Calculated properties

MoPt in P-6m2, -1% biaxial strain in the (0001) plane by PET-OMat-S (machine-learned potential) => average volume per atom 15 Å³ per atom
trigonal InAl₃N₄ in No. 156, at 15 GPa by PBE+D3(BJ) => average volume per atom 11 Å³ per atom
tetragonal Y₂ScInN₄ in No. 139, +1% (110) biaxial strain by PET-OMAD-S+D3(BJ) (machine-learned potential) => average volume per atom 13 Å³ per atom
cubic BaPbTiSnO₆ in No. 216, uniaxial strain ∥ [001]: +1.2% by DFT-LDA => average volume per atom 13 Å³ per atom
trigonal MoSiC₂ in No. 156, at 4 GPa by DFT (PBEsol) => average volume per atom 11 Å³ per atom
orthorhombic MgCdHF₃ in No. 63, at 9 GPa by DFT (PBEsol) => average volume per atom 11 Å³ per atom
orthorhombic Nb₃Mo₂CN₄ in No. 38, -0.75% (001) biaxial strain by DFT (PBE) => average volume per atom 11 Å³ per atom
tetragonal NbWO₅ in No. 107 by DFT (PBE) => average volume per atom 19 Å³ per atom